Simulation summary

Zr4FeCo in I422, neutral Fe vacancy, 24-atom cell, from the pure elements; PBEsol; formation energy E_f: 1.7 eV
InGa₂As₂Sb in Imm2, No. 44, (100) surface, film thickness 4.2 Å; HSE03; calculated band gap: 1.8 eV